We ran r²SCAN+rVV10 on a Cl atom (in Cl2Hf; bonded to Hf; accepting an H bond from O) of the adsorbed product of the step O-H* + O-HfCl3* → (O)2HfCl2* + HCl (earlier: HfCl4 binds at O-H and loses Cl as HCl) on amorphous HfO2 with 6.7 OH per nm² (coverage 0.84 per nm²) (remark: one small patch, and a learned potential made the glass; the product may have lower forms) and found that its Cl–Hf bond length is 2.42 Å, its H···acceptor distance of the hydrogen bond accepted from O is 2.57 Å and its perpendicular height above the outermost heavy atom of the adsorbate-free substrate is 0.8 Å.